Computed values

pyrite-type RuO2 by revPBE+D3 → spin moment of Ru 0.00 μB